Computed values

PBE+D2 gives GaInAl2O6 in R3 a calculated lowest direct band-gap energy E_dir of 2.940 eV. DFT-PBE predicts that a sheet of CuCl2 (remark: doubtful) has a net magnetization of 0.33 μB/atom. PET-OMAD-S (machine-learned potential) gives ordered CGe0.5Si0.5 in C2/m an average volume per atom of 11.8 Å³ per atom. DFT (r2SCAN) predicts that Sn3Zn in P63/mmc has an average volume per atom of 24.5 Å³ per atom.